Computed values

TiPtAuCu in I-4m2, neutral Au vacancy defect, 32-site supercell; SG4; mean density of states in a window of roughly ±0.4 eV centred on E_F 0.666 states/eV per atom
B2 TiCo, substitutional Pd impurity at the Ti site, substitution level 1/16; r²SCAN+rVV10; mean density of states in a window of roughly ±0.4 eV centred on E_F 0.555 states/eV per atom; spin polarization P close to the Fermi level 52.38 %; total magnetization of the cell 11.5 μ_B; maximum spin magnetic moment on a single atom 1.359 μ_B
BaCu4P2 in C2/m, As substituting for P, 1 in 10; r2SCAN meta-GGA; mean density of states in a window of roughly ±0.4 eV centred on E_F 0.343 states/eV per atom
VW in Fd-3m, (001)-oriented surface, 12.2 Å slab; MACE-MPA-0 (machine-learned potential); surface energy σ 3.7 J/m²